When Ti$_2$GaC MAX phase (space group P6$_3$/mmc) is calculated with r2SCAN meta-GGA, the volume is 14 Å³ per atom.
When Nb$_4$CuSiSb$_2$ (space group I4/mcm) is calculated with r2SCAN meta-GGA, the magnetic moment is 0.0 μB per atom.
When Nb-doped MoSe$_2$ (10^19.78 cm⁻³) grown at 1100 °C with an anion share of 0.7 is calculated with HSE06 with charged-cell correction, the acceptor level is 0.151 eV.
We ran HSE06 hybrid DFT on LiSbClF$_5$ (space group P1) and found that its calculated band gap is 5.3 eV.
When Th$_3$Pt$_4$Cu$_4$ (space group Immm) is calculated with r2SCAN meta-GGA, the density is 13.72 g/cm³, the cohesive energy is 5.89 eV/atom and the states at Fermi level is 0.515 per eV per atom.
We ran DD-RSH-CAM, with the vacuum from r2SCAN on a TlAlO$_2$(0001) slab (space group R32) and found that its ionisation energy by DD-RSH-CAM is 5.89 eV and its electron affinity by DD-RSH-CAM is 1.78 eV.
When RbLaNb2O7 (space group Imma) is calculated with r2SCAN meta-GGA, the calculated least direct gap is 2.46 eV.
When Ga-doped Si (8×10¹⁵ cm⁻³) at +0.4% strain is calculated with VASP (PBEsol), the binding energy is 41.7 meV, the rms radius is 2.59 nm and the freeze-out temperature is 104 K.
We ran r2SCAN+U, at the ground state's structure on KBe$_2$F$_5$ (space group P321) and found that its estimated depth of Eu²⁺'s 5d level below the conduction band is 1.31 eV.
We ran r2SCAN+rVV10 on a NbFeSb half-Heusler(110) slab (nonmagnetic calculation) and found that its work function is 4.2 eV.
When La$_2$C$_2$Cl (space group C2/m) is calculated with r2SCAN+rVV10, the density is 5.52 g/cm³, the energy above competing phases is 56 meV/atom, the cohesive energy is 6.17 eV/atom and the states at Fermi level is 0.46 per eV per atom.
When ScAlF$_6$ (space group R-3) is calculated with DFT (PBEsol), the volume is 14 Å³ per atom.